Computed values

According to r2SCAN+rVV10, zinc blende Zn0.67Mg0.33O with Sc on 8.33% of the cation sites and compensating vacancies on 4.17% of the cation sites (stress-free, one quasi-random Zn26Mg16Sc4O48 cell) has a cell volume per cation of 23.87 Å^3. At the r2SCAN+rVV10 level, Pca2₁ HfO2 with 3.12% La on cation sites and 1.56% H on anion sites (cell and ions relaxed to zero stress, single Hf31LaO63H SQS cell) shows a cell volume per cation of 33.41 Å^3 and a mean polar off-site displacement of the anion sublattice from fluorite of 0.283 Å. According to r2SCAN+rVV10, zinc blende AlN with Zn on 8.33% of the cation sites and Sn on 8.33% of the cation sites (stress-free, one quasi-random Al40Zn4Sn4N48 cell) has a cell volume per cation of 21.70 Å^3. According to r2SCAN+rVV10, Li-doped polar orthorhombic HfO2 (Pca2₁) with Li on 6.25% of cation sites and charge-compensating vacancies on 4.69% of O sites (no applied stress, one quasirandom Hf30Li2O61 supercell, single-domain homogeneous reversal, Pbcm-mediated, O crossing from one side of the cation planes to the other) has a V‡ per cation site of 32.76 Å^3 and a calculated band gap E_g (at the transition state) of 3.91 eV.